Simulation summary

rhombohedral ZrSc3Li3S8 (space group R-3m) by r2SCAN meta-GGA => energy above the ground-state hull 5 meV atom⁻¹, cohesive energy of the solid 5.05 eV per atom, mass density 2.90 g/cm³
monoclinic perfluoromethane (CF4) (space group C2/c) by r2SCAN+rVV10 => elastic constant C44 4.1 GPa, elastic constant C55 4.0 GPa, elastic constant C66 6.3 GPa, elastic constant C15 2.1 GPa, elastic constant C25 -1.9 GPa, elastic constant C35 -1.8 GPa
Y5Hf3N8 (space group R-3m) by r2SCAN meta-GGA => λ_dip (reflectance) 530 nm, reflectance R(λ_dip) 1 %
monoclinic TaPaCrO6 (space group C2/c) by HSE06 hybrid DFT => theoretical bandgap 3.20 eV